First-principles data

r2SCAN gives PbTaNbV2O11 [R3m] (biaxial ε∥ = +1%, (0001) plane) a calculated smallest direct gap of 2.847 eV.
HSE06 predicts that BaMgCu5P2 (barium magnesium copper phosphide) [P4/mmm] (remark: doubtful) has a density of states within about 0.2 eV of the Fermi level of 0.164 states/eV per atom.
r2SCAN predicts that ZrCo5 intermetallic [F-43m] has a formation energy of -0.14 eV/atom.
PBEsol predicts that Zr4HgC2Bi [P-6m2] has a volume of 17.9 Å³/atom.